Calculated properties

r2SCAN run on Fr2TlCuF6 (Fm-3m, cubic) finished: per-atom electron population of the occupied Tl(6s) states = 1.8, normalized first moment of the occupied Tl 6s projected density of states about the VBM = -2.49 eV, per-atom electron population of the occupied Tl(6p) states = 0.5, normalized first moment of the occupied Tl 6p projected density of states about the VBM = -4.34 eV, per-atom electron population of the occupied Cu(3d) states = 8.7, normalized first moment of the occupied Cu 3d projected density of states about the VBM = -3.70 eV
r2SCAN run on Sr2AgZn3 (Cm, monoclinic) finished: volume = 23.9 Å^3/atom
r2SCAN run on Zn5Ga2Al4 (C2/m, monoclinic) finished: ρλ figure of merit along the worst transport axis = 15.5 ×10⁻¹⁶ Ω m²
r2SCAN+rVV10 run on RbTlCu2Se2 (Cmcm, orthorhombic) finished: volume = 27.0 Å^3/atom
r2SCAN run on Pu2H2TeSe (P-3m1, trigonal) finished: V_zz at the Se nucleus = 4.71 ×10²¹ V/m², asymmetry parameter of the electric field gradient at Se = 0.09
r2SCAN+rVV10 run on As2Se3 (Pnma, orthorhombic) finished: m*_DOS (electrons) = 1.3 m0, effective conduction band density of states (300 K) = 3.5e+19 cm⁻³, energy separation between the two lowest conduction bands = 0.00 eV, hole effective mass = 1.7 m0, m*_DOS,h = 5.4 m0, effective density of states at the valence band edge at 300 K = 3.2e+20 cm⁻³
r2SCAN+U run on TlHgFeF6 (P-31c, trigonal) finished: per-atom electron population of the occupied Tl(6s) states = 1.9, normalized first moment of the occupied Tl 6s projected density of states about the VBM = -1.50 eV, per-atom electron population of the occupied Tl(6p) states = 0.3, normalized first moment of the occupied Tl 6p projected density of states about the VBM = -3.05 eV, per-atom electron population of the occupied Hg(5d) states = 9.9, normalized first moment of the occupied Hg 5d projected density of states about the VBM = -4.36 eV
r2SCAN+rVV10 run on V2S (P4/nmm, tetragonal) finished: magnetic moment per atom = 0.00 μB per atom
r2SCAN run on Y5Pt2Bi (I4/mcm, tetragonal) (remark: metallic, and in good metals electrons carry most of the heat) finished: bulk-to-shear modulus ratio = 2.88, speed of sound (longitudinal) = 3.48 km s⁻¹, shear sound velocity = 1.70 km s⁻¹, average sound velocity = 1.90 km s⁻¹, T_Debye = 191 K, κ_ph,min = 0.43 W m⁻¹ K⁻¹
r2SCAN run on La4RhPd3 (Pmm2) finished: ΔE_f = -0.84 eV atom⁻¹
r2SCAN run on RbEuO2 (R-3m) finished: elastic modulus c11 = 168 GPa, elastic modulus c12 = 53.4 GPa, elastic modulus c13 = 35.5 GPa, elastic modulus c33 = 129 GPa, elastic modulus c44 = 28.4 GPa, elastic modulus c14 = 2.2 GPa
r2SCAN+rVV10 run on CuAs2Se (P3m1, trigonal) (remark: metallic, and in good metals electrons carry most of the heat) finished: bulk-to-shear modulus ratio = 2.03, speed of sound (longitudinal) = 3.88 km s⁻¹, shear sound velocity = 2.11 km s⁻¹, average sound velocity = 2.36 km s⁻¹, T_Debye = 255 K, κ_ph,min = 0.59 W m⁻¹ K⁻¹
r2SCAN+rVV10 run on NaGdCl4 (P-1, triclinic) finished: elastic modulus c45 = 0.0 GPa, elastic modulus c46 = -1.1 GPa, elastic modulus c56 = -1.9 GPa
r2SCAN+rVV10 run on Hg4CdAs2I4 (P2_1, monoclinic) finished: bulk-to-shear modulus ratio = 4.45, speed of sound (longitudinal) = 2.30 km s⁻¹, shear sound velocity = 0.96 km s⁻¹, average sound velocity = 1.08 km s⁻¹, T_Debye = 99 K, κ_ph,min = 0.22 W m⁻¹ K⁻¹
r2SCAN+rVV10 run on C16H12N2O4PbS (P-1, triclinic) finished: CBM effective mass = 6.90 m0
r2SCAN run on La2MgSi2 (P4/mbm, tetragonal) finished: absolute value of eQV_zz/h at the magnesium nucleus = 0.536 MHz, highest nuclear quadrupole resonance frequency of magnesium = 0.161 MHz, V_zz at the Si nucleus = -3.07 ×10²¹ V/m², asymmetry parameter of the electric field gradient at Si = 0.46